When Mo2 S3 Se5 Sn2 in Pm is calculated with PET-OMAD-S (machine-learned potential) (remark: doubtful: it includes the strain energy of another functional's geometry), the energy of mixing from MoSnS4 and MoSnSe4 in the Pmmn structure is 10.04 meV/atom.